Simulation summary

Compound & Case & Theory & Remark & O 1s binding energy (referenced to the vacuum level of the adsorbate-free surface, calibrated to one measured line) [eV] & O 1s BE shift from the substrate signal [eV] \\
\hline
bare monoclinic HfO2(-111) & surface O atom (bonded to 2 Hf, and to Si of the adsorbate; 0.1 Å above the adsorbate-free surface's top heavy atom) beside reacted SiI4 (split into I3Si (on Hf and O) and I (on Hf)), coverage 0.76 per nm² & PBEsol ΔSCF on r²SCAN+rVV10 geometries & its lab check passed, but had no case like this; other products may be lower & 536.85 & 1.20 \\
α-quartz SiO₂(0001) with a geminal silanol density of 9.7 nm⁻² & surface O atom (bonded to H and Si, and to Si of the adsorbate; donating an H bond to O; 0.1 Å below the adsorbate-free surface's top heavy atom) beside intact adsorbed SiH2, adsorption density 0.70 nm⁻² & PBEsol ΔSCF on r²SCAN+rVV10 geometries & its lab check passed, but had no case like this & 539.04 & 1.06 \\
hydroxylated (0001) slab of wurtzite ZnO (bridging OH: 5.6 nm⁻²) & surface O atom (bonded to H and 2 Zn; donating an H bond to O; 0.2 Å above the adsorbate-free surface's top heavy atom) beside the adsorbed product of the step OH* + HCOOH → O2CH* + H2O, adsorption density 0.92 nm⁻² & HSE06 ΔSCF on r²SCAN+rVV10 geometries & the slab has an unscreened polarization field; the slab's own field lowers the top's lines by roughly 0.2 eV against the substrate's; the product may have lower forms & 533.82 & 0.71 \\